[MACE-MPA-0 (machine-learned potential)] Ga3Al3NAs5 (Pmm2, #25), biaxially strained by -1.6% in the (001) plane: strain energy per atom = 2.883 meV atom⁻¹, ⟨σ∥⟩ (tension positive) = -1.373 GPa
[DFT-PBE] PbO (lead(II) oxide), 2D slab: formation energy = -1.12 eV per atom
[DFT-r2SCAN] NaLiTa2Se6 (R3, #146): calculated VBM–CBM gap = 0.85 eV
[r2SCAN+rVV10] ε-Hf3N2, biaxially strained by -1% in the (0001) plane: average DOS within approximately ±0.2 eV of the Fermi level = 0.261 states/eV per atom
[DFT-PBE] CsTlF3 (Fm-3m), -0.8% biaxial strain in the (110) plane: calculated direct gap Eg,dir = 2.680 eV
[rev-vdW-DF2] CdGeSb2Te5 (P3m1, #156), biaxially strained by -1% in the (0001) plane: lattice parameter along the a axis = 4.277 angstrom, c-axis length = 17.07 angstrom, calculated density = 6.549 g/cm^3, mean NN distance = 3.006 angstrom, minimum first-shell distance around Cd = 3.015 angstrom, distance from Cd to its farthest first-shell neighbor = 3.028 angstrom
[DFT-PBEsol] Na2La2Hf3O10 (I4/mmm, #139), under an applied pressure of 2 GPa: mean atomic volume = 13.9 Å³ per atom
[DFT-PBE] TaNb2C3 (P-3m1, #164), biaxially strained by -0.8% in the (0001) plane: lattice parameter along the a axis = 3.139 angstrom, c-axis length = 7.803 angstrom, calculated density = 10.04 g/cm^3, mean NN distance = 2.225 angstrom, minimum first-shell distance around Nb = 2.226 angstrom, distance from Nb to its farthest first-shell neighbor = 2.242 angstrom